Calculated properties

vdW-DF-cx run on NaAuTe [P6₃/mmc, hexagonal], zinc substitutional on gold, 1 in every 8 substituted (remark: doubtful: it includes the strain energy of another functional's geometry) finished: ΔE_sub = 0.14 eV
AM05 run on ScAuSn (101̄0) [P6₃mc, hexagonal], 11.8 Å thick film finished: N(E) within ~0.2 eV of E_F = 0.443 states/eV per atom